Simulation summary

crystal & space group & system & method & Si-P bond length (most elongated bond of this type) under a tensile strain of 0% [angstrom] & Si-P bond length (most elongated bond of this type) under a tensile strain of 1% [angstrom] & Si-P bond length (most elongated bond of this type) under a tensile strain of 2.5% [angstrom] & Si-P bond length (most elongated bond of this type) under a tensile strain of 5% [angstrom] & Si-P bond length (most elongated bond of this type) under a tensile strain of 7.5% [angstrom] & Si-P bond length (most elongated bond of this type) under a tensile strain of 10% [angstrom] \\
\hline
indium phosphide & F$\bar{4}$3m & ordered alloy with Si substituting for 1 of 8 In atoms, In$_7$SiP$_8$ (F$\bar{4}$3m), uncharged cell, stretched in the [111] direction with all other strains free to relax & r²SCAN & 2.354 & 2.363 & 2.377 & 2.416 & 2.465 & 2.534 \\